Calculated properties

MgBaO2 (space group Pnma)
functional: LDA
directionally averaged hole effective mass (harmonic mean): 1.351 mₑ

BiAcRb2S4 (space group P2/m), external pressure of 4 GPa
functional: PBEsol
static k value: 21.9